Computed values

1. Fe2CuGe in F-43m: r2SCAN density 8.38 g/cm3, E_compound − E_competing phases 124 meV/atom, cohesive energy 4.20 eV atom⁻¹, D(E_F) 0.50 per eV per atom
2. KH in Fm-3m: r2SCAN density 1.47 g/cm3, E_compound − E_competing phases -85 meV/atom, cohesive energy 1.88 eV atom⁻¹; vs experiment: density 1.47 g/cm³ (298 K), cohesive energy 1.89 eV per atom
3. rhombohedral MoMgPb2O6 in R3, rhombohedral: r2SCAN density 8.21 g/cm3, E_compound − E_competing phases 50 meV/atom, cohesive energy 4.98 eV atom⁻¹
4. monoclinic NaSbS2 in Pm, monoclinic: r2SCAN density 3.57 g/cm3, E_compound − E_competing phases 31 meV/atom, cohesive energy 3.16 eV atom⁻¹; vs experiment: NaSbS2 (β, NaCl type, high-temperature modification, Fm-3m): density 3.6 g/cm³ (X-ray density)
5. LiSnI3 in Imm2: r2SCAN+rVV10 density 4.72 g/cm3, E_compound − E_competing phases 26 meV/atom, cohesive energy 2.72 eV atom⁻¹
6. orthorhombic ThTe3 in Cmcm, orthorhombic: r2SCAN+rVV10 density 8.01 g/cm3, E_compound − E_competing phases 46 meV/atom, cohesive energy 4.56 eV atom⁻¹, D(E_F) 0.30 per eV per atom; vs experiment: ThTe3 (ZrSe3 type, monoclinic, P21/m): density 7.4 g/cm³ (measured density, direct density measurement)
7. cubic BiAgRb2F6 in Fm-3m, cubic: r2SCAN+rVV10 density 5.14 g/cm3, E_compound − E_competing phases 73 meV/atom, cohesive energy 3.73 eV atom⁻¹
8. hexagonal AuThSi in P-6m2, hexagonal: r2SCAN density 11.36 g/cm3, E_compound − E_competing phases -27 meV/atom, cohesive energy 5.53 eV atom⁻¹, D(E_F) 0.76 per eV per atom